Computed values

H⁺ release from [Ce(C2H4NO2)(H2O)7]²⁺ yielding [Ce(C2H4NO2)(OH)(H2O)5]⁺ + H2O in water, ligand, in any protonation state: glycinate by r2SCAN-D4/SMD//B3LYP-D4 with 12 explicit outer waters (remark: the same calculation in ωB97M-V/SMD missed its lab check; the method's mean absolute error on like measurements is 2.6 log units; Ce's f orbital was held fixed, which can move it by several kJ/mol) => pK_a at 25 °C 11.5
GaN (wurtzite), Lu content 8.33% of cation sites, uniform switching path through layered-hexagonal, (0001) film, ε_biax = -2%, one quasirandom Ga44Lu4N48 cell by r2SCAN+rVV10 => mean anion displacement relative to the cations 1.342 Å, effective charge of an anion over its travel -2.91 e
Al(CH3)2I(a) → Al(CH3)I(a) + CH3(a) on the molybdenum (111) surface by r2SCAN+rVV10//rev-vdW-DF2 (remark: this method puts whole depositions too far uphill) => ΔE_r (each adsorbed species calculated separately) 0.02 eV
product complex for the gas-phase silylation reaction AlH(CH3)2 + Si2Cl6 → Al(SiCl3)(CH3)2 + SiHCl3, total electron spin 0 by PBE0-D3(BJ)//ωB97X-D3(BJ) (remark: not checked against measurements) => relative enthalpy at 298 K (vs. separated reactants) -57.0 kJ/mol
wurtzite cadmium selenide (P63mc, no. 186), Si interstitial defect (Si_i) by HSE06 hybrid DFT (remark: the guest may have taken a host atom's site) => nearest-neighbor Si-Se distance (charge state +4) 2.28 Å
amorphous Si3N4 surface with 4.3 NH2 nm⁻² and 4.3 NH nm⁻², reaction C4H11N* → C4H8 + H2N* + H* at a full inhibitor layer of butylamine (bound by BuNH2 → C4H11N*; 1.7 per nm²), in-plane cell area 1.16 nm² by transition-state theory on rev-vdW-DF2//r2SCAN+rVV10 (remark: r2SCAN+rVV10 missed its lab check on layers' densities and losses; its edge-sharing tetrahedra may be unusually reactive; one patch of a glass that a learned potential made; other bonds change too; the initial surface has a lower form; the slab has a lower form) => k_B T² d ln k_fwd/dT at 250 °C 1.13 eV, lg(k_forward/s⁻¹) at 250 °C 1.9
cleavage by aqueous H3PO4 of the Si–N bond of Si(NH2)2-NH in cyclic Si(NH2)2NH(SiH2NH), a cluster model for silicon nitride, 3 additional explicit water molecules, 1 M etchant, associative mechanism by r2SCAN-D4/SMD//B3LYP-D4 (remark: this method missed its lab check; ωB97M-V's Si-N barriers are far below those from measured etch rates) => Gibbs free energy of activation ΔG‡ at 25 °C for the greatest climb from the reactants or any previously reached minimum 15.0 kJ/mol, log₁₀(k_TST/s⁻¹) per bond (25 °C, [etchant] = 1 M) 10.2
amorphous Al2O3 with 7.2 OH per nm², reaction O-H* + MoO2Cl2 → O-MoO2Cl* + HCl at a full inhibitor layer of pivalic acid (bound by tBuCOOH + OH* → C5H9O2* + H2O; 3.6 per nm²), 1.11 nm² cell, gas at 10 Pa by transition-state theory on rev-vdW-DF2//r2SCAN+rVV10 (remark: not checked against measurements; a higher saddle may lie on the way; from a constrained structure, not a true saddle; one patch of a glass that a learned potential made; the slab has a lower form; the true top may be higher; with estimated vibrations) => k_B T² d ln k/dT for the reaction from the adsorbed state at 400 °C 2.81 eV, log k (base 10, k in s⁻¹) for the surface reaction from the adsorbed state at 400 °C -8.7, lg of the reactive collision probability at the surface at 400 °C -24.1